{"compound": "monoclinic Gd2MoO6", "method": "r²SCAN", "formation energy [eV atom⁻¹]": -3.15}
{"compound": "LaIn2Bi2", "space_group": "Cmcm", "method": "r2SCAN+rVV10", "formation energy [eV atom⁻¹]": -0.52}
{"compound": "SrGd2O4", "space_group": "Pnma", "method": "r²SCAN", "formation energy [eV atom⁻¹]": -3.51}
{"compound": "CaLaFeTaO6", "space_group": "Pc", "method": "r2SCAN+U", "formation energy [eV atom⁻¹]": -3.16}
{"compound": "BaFe2O4", "space_group": "Cmc21", "method": "r2SCAN+U", "formation energy [eV atom⁻¹]": -2.17}
{"compound": "HfWSi", "space_group": "Pnma", "method": "r²SCAN", "formation energy [eV atom⁻¹]": -0.65}
{"compound": "Bi2NiO6", "space_group": "P42/mnm", "method": "r2SCANh", "formation energy [eV atom⁻¹]": -1.00}
{"compound": "Bi2FeGaO6", "space_group": "R3", "method": "HSE", "formation energy [eV atom⁻¹]": -1.44}
{"compound": "RuIrO4", "space_group": "Cmmm", "method": "r²SCAN", "formation energy [eV atom⁻¹]": -1.08}
{"compound": "RbInTe2", "space_group": "I4/mcm", "method": "r2SCAN+rVV10", "formation energy [eV atom⁻¹]": -0.90}
{"compound": "Fe2WO6", "space_group": "P42/mnm", "method": "r2SCAN+U", "formation energy [eV atom⁻¹]": -1.91}
{"compound": "Sr5B4TeO14", "space_group": "P4/mnc", "method": "r²SCAN", "formation energy [eV atom⁻¹]": -2.77}
{"compound": "LaNi2P2", "space_group": "I4/mmm", "method": "GGA-PBEsol", "formation energy [eV atom⁻¹]": -1.08}
{"compound": "Co8H", "space_group": "R-3m", "method": "r²SCAN", "formation energy [eV atom⁻¹]": 0.03}
{"compound": "Zr2V2C3", "space_group": "R-3m", "method": "r²SCAN", "formation energy [eV atom⁻¹]": -0.66}
{"compound": "MgAl2GeN4", "space_group": "I-4", "method": "r²SCAN", "formation energy [eV atom⁻¹]": -1.13}